Calculated properties

1. Fe5 Mn1 Tl4 (P4/mmm), on the lattice of MnFe5Al4: PBEsol average nearest-neighbor distance 2.419 Å, mean bond length between the Tl site and its 8 nearest neighbours 2.491 Å